{"compound": "Rh(100) with one top-layer Rh atom replaced by Zn", "method": "rev-vdW-DF2", "vertical offset of Zn above the highest atoms of the clean substrate [Å]": 0.11, "off-centre displacement of the zinc atom [Å]": 0.11, "distance from the zinc atom to its nearest rhodium neighbor [Å]": 2.71, "net charge on zinc (Bader partitioning) [e]": 0.34, "largest shift in a host atom's position [Å]": 0.02}
{"compound": "Zn_Rh in RhSi(011) (structure type MnP, Si termination, depth 0.5 Å)", "system": "axes b < a < c", "method": "rev-vdW-DF2", "vertical offset of Zn above the highest atoms of the clean substrate [Å]": -0.28, "off-centre displacement of the zinc atom [Å]": 0.29, "distance from the zinc atom to its nearest silicon neighbor [Å]": 2.44, "distance from the zinc atom to its nearest rhodium neighbor [Å]": 2.72, "net charge on zinc (Bader partitioning) [e]": 0.25, "largest shift in a host atom's position [Å]": 0.21}
{"compound": "Zn substituting for one Ir atom at a depth of 2.3 Å in Al/Ir-terminated IrAl(110)", "method": "rev-vdW-DF2", "vertical offset of Zn above the highest atoms of the clean substrate [Å]": -2.08, "off-centre displacement of the zinc atom [Å]": 0.26, "distance from the zinc atom to its nearest aluminum neighbor [Å]": 2.65, "distance from the zinc atom to its nearest iridium neighbor [Å]": 2.77, "net charge on zinc (Bader partitioning) [e]": -0.04, "largest shift in a host atom's position [Å]": 0.21}
{"compound": "Zn in place of one Si atom in the top plane of the Si-terminated NiSi2(111) surface", "method": "rev-vdW-DF2", "vertical offset of Zn above the highest atoms of the clean substrate [Å]": 0.07, "off-centre displacement of the zinc atom [Å]": 0.07, "distance from the zinc atom to its nearest nickel neighbor [Å]": 2.43, "distance from the zinc atom to its nearest silicon neighbor [Å]": 2.66, "net charge on zinc (Bader partitioning) [e]": 0.28, "largest shift in a host atom's position [Å]": 0.07}